DFT results

Compound & Symmetry & System & Functional & Remark & Result \\
\hline
(0 1 0) Nb$_{2}$TiC$_{3}$ surface & Immm, orthorhombic & 6.7 Å thick layer & GGA-PBE & - & electron work function 3.55 eV \\
MoSeTe & P$\bar{6}$m2, hexagonal & neutral native Mo interstitial, pure-element reservoirs, 24-atom supercell & GGA-PBE & doubtful: it includes the strain energy of another functional's geometry & energy of formation 3.13 eV \\